Computed values

crystal; space group; case; method; result
Ga2SeS; P3m1; ultrathin sheet, 2 layers; PBE+D3(BJ); "average nearest-neighbor distance ⟨dNN⟩ 2.419 Å; thickness d from the bottommost to the topmost atom 12.60 Å; avg. interlayer spacing 7.851 Å"
AgBiAsI; P3m1; (11-20) facet, 4.3 Å film; DFT (PBE); "average nearest-neighbor distance ⟨dNN⟩ 2.591 Å; film thickness measured between the outermost atomic centers 3.524 Å; minimum atomic pair distance r_min 2.489 Å"
ilmenite CdTiO3; R-3; (10-11) facet, 8.7 Å film; DFT (PBEsol); "average nearest-neighbor distance ⟨dNN⟩ 1.905 Å; film thickness measured between the outermost atomic centers 8.061 Å; minimum atomic pair distance r_min 1.759 Å"
Hf2CSi; Pmn21; (100) facet, 9.6 Å film; DFT (PBEsol); "average nearest-neighbor distance ⟨dNN⟩ 2.267 Å; film thickness measured between the outermost atomic centers 9.055 Å; minimum atomic pair distance r_min 2.063 Å"